First-principles data

| formula | functional | remark | lg(k_rev/s⁻¹) at 300 °C, site-normalised, unit coverages |
|---|---|---|---|
| the reaction SiH3I* → SiH3* + I* on Mo(111) | harmonic transition-state theory on rev-vdW-DF2 | this method missed its lab check on barriers; it probably has a faster way to split; no saddle, as the path falls straight to the products; a reactant or product has no intact minimum | -6.9 |